CsKP3 (Fmmm)
functional: r2SCAN
remark: doubtful
conduction-band effective mass: 0.61 mₑ

MgO2Zn (R-3m)
functional: LDA
heat of formation: -2.20 eV/atom

C4H4Br2HgN2 (C2/c)
functional: LDA
conduction-band effective mass: 1.83 mₑ

C2P2Ta3V (P-3m1)
functional: HSEsol
electronic density of states near the Fermi level (within about 0.4 eV): 0.274 states/eV per atom

Lu2NbO7Y (Cmcm)
functional: r²SCANh
calculated band gap: 4.01 eV

Ru4W (I4/m)
functional: OFR2
calculated band gap: 0.00 eV

Co3Pd2Si5 (P4/mmm)
functional: PET-OMat-S (machine-learned potential)
B_0: 162 GPa

Nb3Au5 (P4/mmm)
functional: BEEF-vdW
optical reflectance for 589 nm light: 56.36 %
RI at 589 nm: 3.462
extinction coefficient at 589 nm: 3.438
RI at 193 nm: 1.775
extinction coefficient at 193 nm: 2.260